Relaxed structures from a DFT study of SiH2(NHtBu)2 adsorbed on 4H-SiC(0001), with one H on each top Si atom

They can include metastable forms and reference structures, such as a clean host or a free molecule. Learned potentials proposed many of the starting structures, and made any amorphous part.

A slab (C84H60N2Si77), relaxed in r2SCAN+rVV10 with the first 57 atoms held:
223
Lattice="13.4033 0 0 -6.7016 11.6076 0 0 0 35" pbc="T T F"
H 0 0 5
H 5.291 0.611 5
H 10.582 1.222 5
H 2.469 1.833 5
H 7.76 2.444 5
H -0.353 3.055 5
H 4.938 3.666 5
H 10.229 4.277 5
H 2.116 4.887 5
H 7.407 5.498 5
H -0.705 6.109 5
H 4.585 6.72 5
H -3.527 7.331 5
H 1.764 7.942 5
H 7.054 8.553 5
H -1.058 9.164 5
H 4.233 9.775 5
H -3.88 10.386 5
H 1.411 10.997 5
C 0 0 6.098
C 5.291 0.611 6.098
C 10.582 1.222 6.098
C 2.469 1.833 6.098
C 7.76 2.444 6.098
C -0.353 3.055 6.098
C 4.938 3.666 6.098
C 10.229 4.277 6.098
C 2.116 4.887 6.098
C 7.407 5.498 6.098
C -0.705 6.109 6.098
C 4.585 6.72 6.098
C -3.527 7.331 6.098
C 1.764 7.942 6.098
C 7.054 8.553 6.098
C -1.058 9.164 6.098
C 4.233 9.775 6.098
C -3.88 10.386 6.098
C 1.411 10.997 6.098
Si 3.527 0.407 6.729
Si 8.818 1.018 6.729
Si 0.705 1.629 6.729
Si 5.996 2.24 6.729
Si 11.287 2.851 6.729
Si 3.175 3.462 6.729
Si 8.465 4.073 6.729
Si 0.353 4.684 6.729
Si 5.644 5.295 6.729
Si -2.469 5.906 6.729
Si 2.822 6.517 6.729
Si 8.113 7.128 6.729
Si 0 7.738 6.729
Si 5.291 8.349 6.729
Si -2.822 8.96 6.729
Si 2.469 9.571 6.729
Si -5.644 10.182 6.729
Si -0.353 10.793 6.729
Si 4.938 11.404 6.729
C 3.527 0.407 8.617
C 8.818 1.018 8.617
C 0.705 1.629 8.617
C 5.996 2.24 8.617
C 11.287 2.851 8.617
C 3.175 3.462 8.617
C 8.465 4.073 8.617
C 0.353 4.684 8.617
C 5.644 5.295 8.617
C -2.469 5.906 8.617
C 2.822 6.516 8.617
C 8.113 7.128 8.617
C 0 7.738 8.617
C 5.291 8.349 8.617
C -2.822 8.96 8.617
C 2.469 9.571 8.617
C -5.644 10.182 8.617
C -0.353 10.793 8.617
C 4.938 11.404 8.617
Si 0 0 9.246
Si 5.29 0.611 9.245
Si 10.582 1.222 9.245
Si 2.469 1.833 9.246
Si 7.76 2.444 9.245
Si -0.353 3.055 9.246
Si 4.938 3.666 9.245
Si 10.229 4.277 9.245
Si 2.116 4.887 9.246
Si 7.407 5.499 9.245
Si -0.705 6.109 9.246
Si 4.585 6.72 9.246
Si -3.527 7.332 9.246
Si 1.764 7.942 9.245
Si 7.054 8.553 9.246
Si -1.058 9.164 9.245
Si 4.233 9.775 9.245
Si -3.88 10.386 9.246
Si 1.411 10.997 9.245
C 0 0 11.13
C 5.291 0.611 11.129
C 10.582 1.222 11.128
C 2.469 1.833 11.13
C 7.76 2.444 11.128
C -0.353 3.055 11.129
C 4.938 3.666 11.129
C 10.229 4.277 11.128
C 2.116 4.888 11.13
C 7.407 5.499 11.129
C -0.705 6.109 11.129
C 4.585 6.72 11.129
C -3.527 7.332 11.129
C 1.764 7.942 11.129
C 7.054 8.553 11.129
C -1.058 9.164 11.128
C 4.233 9.775 11.129
C -3.88 10.386 11.129
C 1.411 10.997 11.128
Si 1.764 0.204 11.765
Si 7.054 0.815 11.762
Si 12.346 1.426 11.763
Si 4.233 2.037 11.765
Si 9.524 2.647 11.76
Si 1.411 3.258 11.765
Si 6.701 3.87 11.762
Si -1.411 4.48 11.764
Si 3.88 5.091 11.764
Si 9.171 5.702 11.763
Si 1.058 6.313 11.764
Si 6.349 6.924 11.764
Si -1.763 7.535 11.763
Si 3.527 8.146 11.764
Si -4.585 8.757 11.764
Si 0.705 9.367 11.762
Si 5.996 9.979 11.764
Si -2.116 10.59 11.764
Si 3.175 11.201 11.763
C 1.764 0.204 13.657
C 7.054 0.815 13.654
C 12.346 1.426 13.655
C 4.233 2.037 13.657
C 9.524 2.648 13.651
C 1.411 3.259 13.657
C 6.701 3.87 13.653
C -1.411 4.48 13.657
C 3.88 5.091 13.656
C 9.171 5.703 13.656
C 1.058 6.313 13.657
C 6.349 6.924 13.656
C -1.763 7.535 13.655
C 3.527 8.146 13.657
C -4.585 8.758 13.655
C 0.705 9.367 13.652
C 5.996 9.978 13.657
C -2.116 10.59 13.655
C 3.175 11.201 13.655
Si 0 0 14.273
Si 5.291 0.611 14.274
Si 10.582 1.223 14.27
Si 2.47 1.833 14.274
Si 7.761 2.445 14.263
Si -0.353 3.054 14.273
Si 4.938 3.666 14.276
Si 10.228 4.276 14.268
Si 2.117 4.888 14.274
Si 7.407 5.498 14.271
Si -0.706 6.11 14.273
Si 4.585 6.72 14.274
Si -3.526 7.333 14.27
Si 1.763 7.943 14.272
Si 7.055 8.553 14.273
Si -1.058 9.165 14.272
Si 4.232 9.775 14.272
Si -3.879 10.386 14.273
Si 1.41 10.995 14.269
H -0.002 0.002 15.764
H 5.292 0.608 15.764
H 10.584 1.23 15.76
H 2.47 1.833 15.765
H 7.769 2.449 15.753
H -0.356 3.054 15.764
H 4.941 3.67 15.765
H 10.222 4.268 15.761
H 2.117 4.888 15.764
H 7.405 5.493 15.761
H -0.709 6.11 15.764
H 4.586 6.72 15.764
H -3.523 7.339 15.76
H 1.761 7.948 15.763
H 7.057 8.551 15.764
H -1.054 9.166 15.763
H 4.23 9.777 15.764
H -3.878 10.385 15.763
H 1.405 10.986 15.756
H 8.6 1.065 17.508
H 8.101 3.823 17.543
H 9.329 5.862 17.587
H 6.145 2.179 17.714
H 2.937 11.317 17.937
H -0.127 11.188 17.96
C 9.106 0.573 18.342
H 7.885 6.519 18.371
H 0.943 9.846 18.398
N 7.815 3.851 18.513
H 10.522 3.848 18.593
C 8.852 6.046 18.554
H 9.832 1.271 18.759
C 0.421 10.726 18.785
Si 6.738 2.616 19.009
H 9.486 6.74 19.111
C 8.674 4.733 19.315
C 8.105 0.123 19.403
C 10.046 4.089 19.548
H -0.305 10.393 19.53
N 7.386 1.301 19.916
H 5.688 3.145 19.914
H 9.935 3.166 20.12
H -2.695 4.763 20.099
H 2.695 10.191 20.225
H 7.025 5.466 20.517
C 2.149 11.074 20.563
C 8.004 5.004 20.658
H 6.87 1.08 20.758
H 9.559 0.169 21.006
H 7.871 4.078 21.224
H 8.624 5.674 21.255
H 1.449 10.758 21.341

A slab (C84H60N2Si77), relaxed in r2SCAN+rVV10 with the first 57 atoms held:
223
Lattice="13.4033 0 0 -6.7016 11.6076 0 0 0 35" pbc="T T F"
H 0 0 5
H 5.291 0.611 5
H 10.582 1.222 5
H 2.469 1.833 5
H 7.76 2.444 5
H -0.353 3.055 5
H 4.938 3.666 5
H 10.229 4.277 5
H 2.116 4.887 5
H 7.407 5.498 5
H -0.705 6.109 5
H 4.585 6.72 5
H -3.527 7.331 5
H 1.764 7.942 5
H 7.054 8.553 5
H -1.058 9.164 5
H 4.233 9.775 5
H -3.88 10.386 5
H 1.411 10.997 5
C 0 0 6.098
C 5.291 0.611 6.098
C 10.582 1.222 6.098
C 2.469 1.833 6.098
C 7.76 2.444 6.098
C -0.353 3.055 6.098
C 4.938 3.666 6.098
C 10.229 4.277 6.098
C 2.116 4.887 6.098
C 7.407 5.498 6.098
C -0.705 6.109 6.098
C 4.585 6.72 6.098
C -3.527 7.331 6.098
C 1.764 7.942 6.098
C 7.054 8.553 6.098
C -1.058 9.164 6.098
C 4.233 9.775 6.098
C -3.88 10.386 6.098
C 1.411 10.997 6.098
Si 3.527 0.407 6.729
Si 8.818 1.018 6.729
Si 0.705 1.629 6.729
Si 5.996 2.24 6.729
Si 11.287 2.851 6.729
Si 3.175 3.462 6.729
Si 8.465 4.073 6.729
Si 0.353 4.684 6.729
Si 5.644 5.295 6.729
Si -2.469 5.906 6.729
Si 2.822 6.517 6.729
Si 8.113 7.128 6.729
Si 0 7.738 6.729
Si 5.291 8.349 6.729
Si -2.822 8.96 6.729
Si 2.469 9.571 6.729
Si -5.644 10.182 6.729
Si -0.353 10.793 6.729
Si 4.938 11.404 6.729
C 3.527 0.407 8.617
C 8.818 1.018 8.617
C 0.706 1.629 8.617
C 5.996 2.24 8.617
C 11.287 2.851 8.617
C 3.175 3.462 8.617
C 8.466 4.073 8.617
C 0.353 4.684 8.617
C 5.644 5.294 8.617
C -2.469 5.905 8.617
C 2.822 6.516 8.617
C 8.113 7.128 8.617
C 0 7.738 8.617
C 5.291 8.349 8.617
C -2.822 8.96 8.617
C 2.469 9.571 8.617
C -5.643 10.182 8.617
C -0.353 10.793 8.617
C 4.938 11.404 8.617
Si 0 0 9.246
Si 5.291 0.611 9.246
Si 10.582 1.222 9.246
Si 2.469 1.833 9.246
Si 7.76 2.443 9.245
Si -0.353 3.054 9.246
Si 4.938 3.665 9.245
Si 10.229 4.276 9.245
Si 2.116 4.887 9.246
Si 7.407 5.498 9.245
Si -0.705 6.109 9.246
Si 4.586 6.72 9.245
Si -3.527 7.331 9.245
Si 1.763 7.942 9.245
Si 7.055 8.553 9.245
Si -1.058 9.164 9.246
Si 4.233 9.775 9.245
Si -3.88 10.386 9.246
Si 1.411 10.996 9.245
C 0 0 11.129
C 5.291 0.611 11.129
C 10.582 1.221 11.129
C 2.469 1.832 11.129
C 7.76 2.443 11.128
C -0.352 3.054 11.13
C 4.938 3.665 11.128
C 10.229 4.276 11.129
C 2.116 4.887 11.129
C 7.408 5.498 11.127
C -0.705 6.109 11.129
C 4.586 6.72 11.128
C -3.527 7.331 11.129
C 1.763 7.942 11.128
C 7.055 8.553 11.128
C -1.058 9.164 11.129
C 4.233 9.775 11.128
C -3.88 10.386 11.129
C 1.411 10.996 11.129
Si 1.764 0.204 11.764
Si 7.054 0.815 11.763
Si 12.345 1.425 11.764
Si 4.233 2.036 11.764
Si 9.524 2.647 11.764
Si 1.411 3.258 11.765
Si 6.702 3.868 11.761
Si -1.41 4.48 11.764
Si 3.88 5.09 11.764
Si 9.172 5.701 11.762
Si 1.058 6.312 11.764
Si 6.35 6.923 11.762
Si -1.763 7.534 11.764
Si 3.527 8.145 11.761
Si -4.585 8.756 11.764
Si 0.706 9.367 11.764
Si 5.997 9.978 11.762
Si -2.116 10.589 11.764
Si 3.175 11.2 11.764
C 1.764 0.203 13.657
C 7.054 0.815 13.655
C 12.345 1.425 13.657
C 4.233 2.036 13.656
C 9.524 2.647 13.657
C 1.411 3.258 13.656
C 6.702 3.867 13.651
C -1.411 4.48 13.657
C 3.88 5.09 13.656
C 9.172 5.701 13.652
C 1.058 6.312 13.655
C 6.351 6.923 13.654
C -1.764 7.534 13.657
C 3.527 8.145 13.652
C -4.585 8.756 13.656
C 0.706 9.367 13.656
C 5.997 9.978 13.654
C -2.116 10.589 13.657
C 3.175 11.199 13.657
Si 0 -0.001 14.273
Si 5.291 0.611 14.273
Si 10.582 1.221 14.273
Si 2.47 1.833 14.274
Si 7.759 2.444 14.272
Si -0.352 3.054 14.274
Si 4.94 3.665 14.273
Si 10.229 4.276 14.272
Si 2.116 4.888 14.276
Si 7.409 5.495 14.267
Si -0.704 6.109 14.274
Si 4.587 6.72 14.264
Si -3.528 7.33 14.271
Si 1.764 7.941 14.271
Si 7.055 8.552 14.271
Si -1.058 9.163 14.273
Si 4.234 9.773 14.266
Si -3.88 10.385 14.273
Si 1.41 10.997 14.271
H 5.293 0.612 15.763
H 10.581 1.219 15.764
H 2.47 1.833 15.764
H 7.757 2.446 15.763
H -0.352 3.054 15.764
H 4.944 3.664 15.762
H 10.225 4.279 15.763
H 2.114 4.89 15.765
H 7.415 5.483 15.753
H -0.704 6.11 15.764
H 4.589 6.727 15.753
H -3.53 7.327 15.762
H 1.769 7.939 15.762
H 7.051 8.557 15.762
H -1.055 9.163 15.764
H 4.24 9.765 15.759
H -3.88 10.384 15.764
H 1.405 11.001 15.761
H 6.699 11.603 15.763
H 6.272 6.708 17.502
H 3.666 7.75 17.523
H 2.599 9.884 17.596
H 3.988 5.217 17.673
H 6.395 4.18 17.878
H 7.978 6.803 17.933
H 8.103 4.318 18.327
C 6.964 6.827 18.339
H 1.287 9.012 18.401
N 3.502 7.521 18.494
C 2.207 9.575 18.569
H 4.962 9.797 18.553
C 7.079 4.359 18.711
H 6.789 7.806 18.787
Si 3.947 5.939 18.975
H 1.972 10.478 19.136
C 3.235 8.716 19.305
H 6.952 3.549 19.434
C 6.782 5.714 19.367
C 4.519 9.527 19.516
H 2.931 5.34 19.876
N 5.403 5.752 19.88
H 5.247 8.938 20.076
H 4.316 10.448 20.069
H 8.776 5.918 20.2
C 7.738 5.94 20.537
H 1.756 7.712 20.533
H 5.303 5.189 20.715
C 2.674 8.289 20.659
H 7.542 6.905 21.007
H 3.395 7.679 21.208
H 7.614 5.158 21.291
H 2.452 9.169 21.264

A slab (C84H60N2Si77), relaxed in r2SCAN+rVV10 with the first 57 atoms held:
223
Lattice="13.4033 0 0 -6.7016 11.6076 0 0 0 35" pbc="T T F"
H 0 0 5
H 5.291 0.611 5
H 10.582 1.222 5
H 2.469 1.833 5
H 7.76 2.444 5
H -0.353 3.055 5
H 4.938 3.666 5
H 10.229 4.277 5
H 2.116 4.887 5
H 7.407 5.498 5
H -0.705 6.109 5
H 4.585 6.72 5
H -3.527 7.331 5
H 1.764 7.942 5
H 7.054 8.553 5
H -1.058 9.164 5
H 4.233 9.775 5
H -3.88 10.386 5
H 1.411 10.997 5
C 0 0 6.098
C 5.291 0.611 6.098
C 10.582 1.222 6.098
C 2.469 1.833 6.098
C 7.76 2.444 6.098
C -0.353 3.055 6.098
C 4.938 3.666 6.098
C 10.229 4.277 6.098
C 2.116 4.887 6.098
C 7.407 5.498 6.098
C -0.705 6.109 6.098
C 4.585 6.72 6.098
C -3.527 7.331 6.098
C 1.764 7.942 6.098
C 7.054 8.553 6.098
C -1.058 9.164 6.098
C 4.233 9.775 6.098
C -3.88 10.386 6.098
C 1.411 10.997 6.098
Si 3.527 0.407 6.729
Si 8.818 1.018 6.729
Si 0.705 1.629 6.729
Si 5.996 2.24 6.729
Si 11.287 2.851 6.729
Si 3.175 3.462 6.729
Si 8.465 4.073 6.729
Si 0.353 4.684 6.729
Si 5.644 5.295 6.729
Si -2.469 5.906 6.729
Si 2.822 6.517 6.729
Si 8.113 7.128 6.729
Si 0 7.738 6.729
Si 5.291 8.349 6.729
Si -2.822 8.96 6.729
Si 2.469 9.571 6.729
Si -5.644 10.182 6.729
Si -0.353 10.793 6.729
Si 4.938 11.404 6.729
C 3.527 0.407 8.617
C 8.818 1.018 8.617
C 0.705 1.629 8.617
C 5.996 2.24 8.617
C 11.287 2.851 8.617
C 3.175 3.462 8.617
C 8.465 4.073 8.617
C 0.353 4.684 8.617
C 5.644 5.295 8.617
C -2.469 5.906 8.617
C 2.822 6.517 8.617
C 8.112 7.128 8.617
C 0 7.739 8.617
C 5.291 8.35 8.617
C -2.822 8.96 8.617
C 2.469 9.572 8.617
C -5.644 10.182 8.617
C -0.353 10.793 8.617
C 4.938 11.404 8.617
Si 0 0 9.246
Si 5.291 0.611 9.246
Si 10.581 1.222 9.246
Si 2.469 1.833 9.245
Si 7.76 2.444 9.246
Si -0.353 3.055 9.246
Si 4.938 3.666 9.245
Si 10.229 4.277 9.246
Si 2.116 4.887 9.245
Si 7.407 5.498 9.246
Si -0.706 6.109 9.245
Si 4.586 6.72 9.245
Si -3.527 7.331 9.246
Si 1.764 7.942 9.245
Si 7.054 8.553 9.246
Si -1.058 9.164 9.245
Si 4.233 9.775 9.245
Si -3.88 10.386 9.246
Si 1.411 10.997 9.245
C 0 0 11.129
C 5.291 0.611 11.129
C 10.581 1.222 11.129
C 2.469 1.833 11.129
C 7.76 2.444 11.13
C -0.353 3.055 11.129
C 4.939 3.666 11.128
C 10.229 4.277 11.13
C 2.116 4.888 11.127
C 7.407 5.498 11.129
C -0.706 6.109 11.128
C 4.586 6.72 11.128
C -3.527 7.331 11.129
C 1.764 7.943 11.128
C 7.054 8.553 11.13
C -1.058 9.164 11.129
C 4.233 9.775 11.129
C -3.88 10.386 11.129
C 1.411 10.997 11.129
Si 1.764 0.204 11.763
Si 7.054 0.815 11.765
Si 12.345 1.425 11.763
Si 4.233 2.037 11.763
Si 9.524 2.648 11.765
Si 1.411 3.258 11.763
Si 6.702 3.869 11.764
Si -1.411 4.48 11.765
Si 3.88 5.091 11.762
Si 9.171 5.702 11.765
Si 1.058 6.313 11.76
Si 6.349 6.924 11.764
Si -1.764 7.535 11.763
Si 3.528 8.146 11.762
Si -4.585 8.757 11.765
Si 0.705 9.368 11.762
Si 5.996 9.979 11.764
Si -2.116 10.59 11.764
Si 3.174 11.201 11.764
C 1.763 0.204 13.655
C 7.054 0.815 13.658
C 12.345 1.425 13.654
C 4.233 2.037 13.655
C 9.524 2.648 13.657
C 1.411 3.259 13.655
C 6.702 3.869 13.656
C -1.41 4.481 13.657
C 3.88 5.091 13.653
C 9.171 5.702 13.657
C 1.057 6.314 13.65
C 6.349 6.924 13.656
C -1.764 7.536 13.655
C 3.528 8.146 13.655
C -4.586 8.757 13.657
C 0.705 9.368 13.654
C 5.996 9.979 13.657
C -2.116 10.59 13.657
C 3.174 11.2 13.656
Si 0 0.001 14.273
Si 5.29 0.612 14.273
Si 10.582 1.222 14.273
Si 2.469 1.833 14.271
Si 7.76 2.444 14.274
Si -0.352 3.053 14.273
Si 4.938 3.666 14.273
Si 10.23 4.277 14.275
Si 2.116 4.889 14.266
Si 7.407 5.498 14.273
Si -0.705 6.111 14.272
Si 4.586 6.718 14.271
Si -3.527 7.331 14.274
Si 1.763 7.942 14.262
Si 7.054 8.553 14.274
Si -1.058 9.164 14.273
Si 4.233 9.775 14.272
Si -3.881 10.387 14.273
Si 1.411 10.996 14.273
H 0.002 0.003 15.764
H 5.288 0.614 15.764
H 10.584 1.221 15.764
H 2.471 1.83 15.76
H 7.759 2.444 15.764
H -0.352 3.045 15.761
H 4.936 3.669 15.763
H 10.231 4.277 15.765
H 2.114 4.902 15.756
H 7.406 5.499 15.764
H -0.699 6.122 15.762
H 4.585 6.712 15.761
H -3.525 7.332 15.764
H 1.76 7.943 15.754
H 7.052 8.552 15.764
H -1.054 9.162 15.764
H 4.23 9.774 15.764
H -3.881 10.389 15.764
H 1.411 10.992 15.764
H 1.499 6.499 17.482
H 2.733 3.729 17.596
H 3.47 7.954 17.615
H -0.04 4.537 17.68
H 0.841 2.03 17.841
H 3.886 2.505 18.135
H 1.185 8.951 18.059
H 2.021 0.809 18.344
C 3.206 3.289 18.477
N 1.525 6.299 18.473
C 1.367 1.609 18.701
H 4.156 6.772 18.738
C 3.535 7.667 18.668
H 3.784 4.071 18.971
Si 0.515 5.014 18.979
C 1.283 8.66 19.109
C 2.14 7.395 19.234
H 4.026 8.48 19.207
H 0.623 1.171 19.372
C 2.165 2.702 19.427
H 0.281 8.481 19.506
H 1.729 9.497 19.652
N 1.272 3.773 19.894
H -0.594 5.433 19.881
H 3.539 1.294 20.345
C 2.867 2.101 20.643
H 0.759 3.498 20.72
C 2.253 6.993 20.702
H 2.853 6.089 20.812
H 1.268 6.802 21.135
H 3.445 2.866 21.165
H 2.136 1.687 21.343
H 2.718 7.798 21.272

The free adsorbate (C8H22N2Si), relaxed in r2SCAN+rVV10:
33
C8H22N2Si
Si 1.599 -0.205 -0.429
H 2.689 -0.699 0.449
H 2.135 0.195 -1.759
C -0.515 -3.655 -0.66
C -0.328 -2.299 0.022
C 0.373 -2.494 1.364
C -1.697 -1.647 0.253
N 0.509 -1.458 -0.844
H 0.451 -4.137 -0.818
H -1.141 -4.313 -0.054
H -0.999 -3.532 -1.632
H 0.509 -1.539 1.877
H -0.229 -3.136 2.009
H 1.352 -2.955 1.227
H -2.338 -2.28 0.871
H -2.205 -1.476 -0.699
H -1.572 -0.685 0.754
H 0.212 -1.487 -1.808
C 1.141 3.42 -0.388
C 0.201 2.28 0.021
C -0.658 1.876 -1.176
C -0.703 2.744 1.164
N 0.98 1.12 0.478
H 1.768 3.717 0.456
H 1.796 3.097 -1.2
H 0.581 4.297 -0.722
H -0.037 1.553 -2.015
H -1.334 1.062 -0.913
H -1.251 2.728 -1.512
H -0.105 3.013 2.039
H -1.39 1.947 1.453
H -1.285 3.62 0.872
H 1.493 1.33 1.324
